compound & symmetry & method & remark & C11 [GPa] & C12 [GPa] & C44 [GPa] \\
\hline
CuNi & Fd-3m, #227 & r2SCAN & elastically unstable & 169 & 196 & 138 \\